* monoclinic SnZnO₂ [Cm]: rev-vdW-DF2 electron band mass 0.63 mₑ
* ZrTi3O8 [P2], +0.8% uniaxial strain along [001]: DFT-r2SCAN (remark: doubtful) electron band mass 4.43 mₑ